First-principles data

Q: What does r2SCAN meta-GGA give for Sc2TcSi2 [C2/m]?
A: The bulk elastic modulus is 123 GPa.

Task: estimate the r2SCAN meta-GGA result for Cd4OF6 [P4_2/nmc].
Answer: r2SCAN electronic dielectric constant 2.91

Q: What does r2SCAN meta-GGA give for Ag2MnSnS4 [I-4]?
A: The magnetic moment is 0.00 μB per atom.

Task: estimate the r2SCAN meta-GGA result for the (101) surface plane of SrAuIn3 [I4mm].
Answer: surface formation energy 0.71 J m⁻²

Q: What does r2SCAN+rVV10 give for FeCo5Ga2 [P4/mmm]?
A: The magnetic moment is 1.35 μB per atom.

Q: What does r2SCAN meta-GGA give for the (111) surface plane of CaNdB12 [Fm-3m]?
A: The surface formation energy is 1.83 J m⁻².

Task: estimate the r2SCAN meta-GGA result for Mn2Co3Si [P6_3/mmc].
Answer: atomic volume 12.2 Å3/atom

Q: What does r2SCAN meta-GGA give for ScGa2 [Imma]?
A: The r2SCAN resistivity of a square wire of width 8 nm at 300 K, including any spin-orbit correction is 29.2 micro-ohm cm, the r2SCAN Drude scattering time τ of electrons at 300 K, including any SOC correction is 9.8 fs, the ρph(77 K) from Ziman's resistivity formula is 3.88 micro-ohm cm, the ωp (r2SCAN + SOC correction, if any) is 4.36 eV, the r2SCAN phonon-limited temperature coefficient of resistivity α at 300 K with any correction for spin-orbit coupling is 0.365 % per K and the r2SCAN electrical resistivity anisotropy ratio (max/min, including any SOC correction) is 1.45.